Computed values

## CN* dissociation to C* and N* on Al3Ta(110) terminated by Al
harmonic transition-state theory on RPBE//rev-vdW-DF2 results
log10 of the forward rate constant in s⁻¹ (200 °C): -3.4
log10 of the forward rate constant in s⁻¹ (300 °C): -0.5
log10 of the forward rate constant in s⁻¹ (400 °C): 1.5
log10 of the backward rate constant in s⁻¹ (300 °C, per site at unit coverages): 3.9

## surface step TiF4* + H* → TiF3* + HF* on γ-TiAl(110) terminated by Al
harmonic transition-state theory on rev-vdW-DF2 results
remark: this method missed its lab check on barriers
log10 of the forward rate constant in s⁻¹ (200 °C, per site at unit coverages): -14.1
log10 of the forward rate constant in s⁻¹ (300 °C, per site at unit coverages): -9.2
log10 of the forward rate constant in s⁻¹ (400 °C, per site at unit coverages): -5.8
log10 of the backward rate constant in s⁻¹ (300 °C, per site at unit coverages): 11.7

## reaction NH3* → NH2* + H* on Ru(0001) precovered with 1.3 dmbd per nm², 1.59 nm² cell, dmbd: 2,3-dimethylbutadiene
harmonic transition-state theory on rev-vdW-DF2 results
remark: this method missed its lab check on clean surfaces' barriers
log10 of the forward rate constant in s⁻¹ (200 °C): 2.6
log10 of the forward rate constant in s⁻¹ (300 °C): 4.4
log10 of the forward rate constant in s⁻¹ (400 °C): 5.7
log10 of the backward rate constant in s⁻¹ (300 °C, per site at unit coverages): 2.3

## TiI4* dissociation to TiI3* + I* over Cl-precovered (10.3 nm⁻²), Si-terminated C54-TiSi2(111), 1.36 nm² cell
harmonic transition-state theory on r²SCAN+rVV10//rev-vdW-DF2 results
remark: the same calculation in rev-vdW-DF2 missed its lab check on clean surfaces' barriers; the surface itself rearranges; the layer rearranges into a lower form than its reference; it may split as it lands; the layer has a lower arrangement that the search missed; counts from the reactant's rearranged layer; the top may be too high, as its layer is in a higher form than the reactant's; may include a further rebuilding of the surface; may be too fast, as any rise to the separated fragments isn't counted
log10 of the forward rate constant in s⁻¹ (200 °C): -3.7
log10 of the forward rate constant in s⁻¹ (300 °C): -0.9
log10 of the forward rate constant in s⁻¹ (400 °C): 1.0

## the reaction Mo(Cp)* + H* → Mo* + CpH* on Mo/Si-terminated tetragonal MoSi2(110)
harmonic transition-state theory on r²SCAN+rVV10//rev-vdW-DF2 results
remark: the same calculation in rev-vdW-DF2 missed its lab check on barriers; the saddle has no imaginary mode on a rigid slab; the saddle is only one stage's, and another may be higher; DFT didn't follow the whole path
log10 of the forward rate constant in s⁻¹ (200 °C, per site at unit coverages): -15.0
log10 of the forward rate constant in s⁻¹ (300 °C, per site at unit coverages): -10.3
log10 of the forward rate constant in s⁻¹ (400 °C, per site at unit coverages): -7.1
log10 of the backward rate constant in s⁻¹ (300 °C, per site at unit coverages): 5.5

## Al(CH3)3Br_ads + MoO2Br_ads → Al(CH3)2Br_ads + MoO2(CH3)Br_ads over Mo(111)
harmonic transition-state theory on optB88-vdW//rev-vdW-DF2 results
remark: the same calculation in rev-vdW-DF2 missed its lab check on barriers; close to its periodic image, so may depend on the cell's size; only an estimate, as no saddle converged; further bonds break past the saddle
log10 of the forward rate constant in s⁻¹ (200 °C, per site at unit coverages): 8.6
log10 of the forward rate constant in s⁻¹ (300 °C, per site at unit coverages): 9.2
log10 of the forward rate constant in s⁻¹ (400 °C, per site at unit coverages): 9.7
log10 of the backward rate constant in s⁻¹ (300 °C, per site at unit coverages): -0.5

## Ti(NH3)I2* fragmentation step giving TiI2* + NH3* on a TiN(100) slab with an N/Ti mixed termination
harmonic transition-state theory on optB88-vdW//rev-vdW-DF2 results
remark: the same calculation in rev-vdW-DF2 missed its lab check on barriers
log10 of the forward rate constant in s⁻¹ (200 °C): 10.6
log10 of the forward rate constant in s⁻¹ (300 °C): 10.9
log10 of the forward rate constant in s⁻¹ (400 °C): 11.1
log10 of the backward rate constant in s⁻¹ (300 °C, per site at unit coverages): 11.3

## scission of surface-bound CF2CO into surface-bound CF2 and CO on Ir(211)
harmonic transition-state theory on RPBE//rev-vdW-DF2 results
log10 of the forward rate constant in s⁻¹ (200 °C): 13.0
log10 of the forward rate constant in s⁻¹ (300 °C): 13.1
log10 of the forward rate constant in s⁻¹ (400 °C): 13.1
log10 of the backward rate constant in s⁻¹ (300 °C, per site at unit coverages): -9.7
log10 of the reaction probability per collision from the gas (300 °C): 0.0